First-principles data

compound & system & method & remark & infrared intensity (per cell, field normal to the surface) [km/mol] \\
\hline
amorphous SiO2 with 4.1 OH per nm² & band of the symmetric C-H stretch of CH3 bonded to Si (2 modes per cell) at the reacting site before the step O-H* + O-SiMe2(NMe2)* → (O)2SiMe2* + HNMe2 (earlier: SiMe2(NMe2)2 binds at O-H and loses NMe2 as HNMe2), 1.5 nm² cell & rev-vdW-DF2 & not checked against measurements; one small patch, and a learned potential made the glass & 0.4 \\